Calculated properties

Within r²SCAN, a pair made of a Li dopant on a Mg site and a B dopant on a Mg site in B1 magnesium monoxide (remark: at or just beyond a band edge in HSE06) is found to have a (2-/-) thermodynamic transition level above the valence band edge of 5.80 eV.
Within r²SCAN, a (101)-oriented tetragonal MgHgSi$_2$As$_4$ surface in I$\bar{4}$, tetragonal (terminated by a half layer of Hg, with As beneath) is found to have a WF of 4.29 eV.
Within HSE, a (111)-oriented tetragonal lead tin telluride Pb$_3$SnTe$_4$ surface in P4/mmm, tetragonal (PbTe-terminated, with PbTe and SnTe beneath, from the bulk band edges) is found to have an electron affinity (EA) of 3.65 eV.
Within r2SCAN+rVV10 with HSE06 band edges, F on Te's site in CuGa2AsTe2 in I-4m2 (in the growth that favours it most) is found to have a midgap formation energy of 2.25 eV.